First-principles data

| crystal | space group | system | theory | result |
|---|---|---|---|---|
| TaV2 Laves phase | Fd-3m | -3% uniaxial strain along [110] | PBEsol | DOS near EF (about ±0.2 eV) 1.354 states/eV per atom; elastic strain energy 3.611 meV/atom; σ (uniaxial, tension positive) -3.462 GPa |
| tetragonal Zr2Ir | I4/mcm | - | r2SCAN+SOC | DOS near EF (about ±0.2 eV) 1.009 states/eV per atom |
| tetragonal Na2CuAsTe4 | I-42m | - | LDA | DOS near EF (about ±0.2 eV) 0.676 states/eV per atom |
| hexagonal Ti6InSn | P-6m2 | on the lattice of Ti6InGe | HSE06 | DOS near EF (about ±0.2 eV) 0.491 states/eV per atom |
| orthorhombic Na2Ag2Al | Immm | - | r²SCAN | DOS near EF (about ±0.2 eV) 0.398 states/eV per atom |
| TiAl3-type Pd3In | I4/mmm | +2.25% uniaxial strain along [110] | HSE06 | DOS near EF (about ±0.2 eV) 0.263 states/eV per atom; mean Fermi velocity ⟨vF⟩ 9.537 10⁵ m/s; elastic strain energy 2.173 meV/atom; σ (uniaxial, tension positive) 1.788 GPa |
| rhombohedral Zr2Ir3Cd2 | R-3m | - | optB88-vdW | DOS near EF (about ±0.2 eV) 0.499 states/eV per atom |
| tetragonal CdPbAs2 | P-4m2 | on the lattice of CdSnAs2 | LDA | DOS near EF (about ±0.2 eV) 0.143 states/eV per atom |
| WPd2Ag | P4/mmm | +1.5% biaxial strain in the (001) plane | r²SCAN | DOS near EF (about ±0.2 eV) 0.443 states/eV per atom; mean Fermi velocity ⟨vF⟩ 5.753 10⁵ m/s; elastic strain energy 6.233 meV/atom; average of the two in-plane principal stresses (tension taken as positive) 4.272 GPa |
| CsAgF5 | C2/m | - | r²SCAN | DOS near EF (about ±0.2 eV) 0.074 states/eV per atom |
| cubic ZrPtIn | F-43m | - | MS1 | DOS near EF (about ±0.2 eV) 1.903 states/eV per atom; mean Fermi velocity ⟨vF⟩ 1.640 10⁵ m/s |
| γ''-NbNi3 | - | +1% uniaxial strain along [001] | MS-PBEl | DOS near EF (about ±0.2 eV) 0.413 states/eV per atom; mean Fermi velocity ⟨vF⟩ 4.099 10⁵ m/s; elastic strain energy 0.924 meV/atom; σ (uniaxial, tension positive) 2.447 GPa |
| Ti5Mo4Al | P4/mmm | - | HSE06 | DOS near EF (about ±0.2 eV) 1.002 states/eV per atom |
| Ta2V2CN | Imm2 | - | r²SCAN | DOS near EF (about ±0.2 eV) 0.795 states/eV per atom; directionally averaged bare plasma frequency 3.099 eV; (ρλ)_avg over directions 12.59 10⁻¹⁶ Ω m² |
| monoclinic Sc3Se2Te2 | C2/m | - | r2SCAN+D3(BJ) | DOS near EF (about ±0.2 eV) 0.391 states/eV per atom |
| tetragonal BaMgAgGe2 | I-4m2 | - | HSE06 | DOS near EF (about ±0.2 eV) 0.226 states/eV per atom |